Simulation summary

tetragonal Hf₂Pd₂GaBi in I4̄2d, #122 by DFT (r2SCAN) => m_pol (holes) 0.71 m_e
orthorhombic ScTaIr₂Sb₂ in Pmn2₁, #31 by DFT (r2SCAN) => m_pol (holes) 0.68 m_e
monoclinic LaBO₃ by DFT (r2SCAN) => m_pol (holes) 5.7 m_e
triclinic ZnGaAlTeSe₃ in P1, #1 by r²SCAN+rVV10 and r²SCAN => m_pol (holes) 0.56 m_e
monoclinic Zn₂Al₂S₅ in P2₁, #4 by DFT (r2SCAN) => m_pol (holes) 2.7 m_e
wurtz-stannite Ag₂CdGeS₄ by DFT (r2SCAN) => m_pol (holes) 0.94 m_e
tetragonal BaInAlTe₄ in P4/nbm, #125 by r²SCAN+rVV10 and r²SCAN => m_pol (holes) 1.2 m_e
tetragonal AgCd₂GaSe₄ in I4̄2m, #121 by r²SCAN+rVV10 and r²SCAN => m_pol (holes) 0.57 m_e
tetragonal Zr₂Pd₂GaSb in I4̄2d, #122 by DFT (r2SCAN) => m_pol (holes) 1.0 m_e
anti-CdCl2-type Cs2O in R-3m by r²SCAN+rVV10 and r²SCAN => m_pol (holes) 6.7 m_e
cubic BaSrAuSb in F4̄3m, #216 by r²SCAN+rVV10 and r²SCAN => m_pol (holes) 0.26 m_e
Zn2SnGeAs4 in I-4 by DFT (r2SCAN) => m_pol (holes) 0.37 m_e